Computed values

Na3H2I, thin (100)-oriented layer, about 9 Å thick (on the ordered crystal's own axes), with Rb for the outermost Na / LDA / electron affinity 1.07 eV